According to PET-OMAD-S (machine-learned potential), trigonal KNaCu2Te2 [P-3m1] has a G_Hill of 19.79 GPa, a polycrystalline Young's modulus (Hill) of 49.24 GPa, an elastic stiffness coefficient c11 of 101.6 GPa, an elastic stiffness coefficient c12 of 39.08 GPa, an elastic stiffness coefficient c13 of 11.63 GPa and an elastic stiffness coefficient c33 of 28.13 GPa.